DFT results

According to r2SCAN, W3Ru in Pm-3n has an average QTAIM atomic volume of W of 15.1 Å^3 and an average QTAIM atomic volume of Ru of 16.5 Å^3.
According to r2SCAN, Ce(AsO4)Br in C2/m has an energy above the convex hull of 0.0 meV per atom, a cohesive energy (E_coh) of 4.98 eV/atom and a ρ_calc of 5.03 g/cm3.
According to r2SCAN, LaAu3Si in I4mm has an imaginary part of the interband dielectric function at 3 eV of 7.4 and an imaginary part of the interband dielectric function at 5 eV of 7.9.
According to r2SCAN + spin-orbit coupling, ordered SnTe0.5Se0.5 in Pmc21 has a r2SCAN band gap with spin-orbit coupling of 0.58 eV.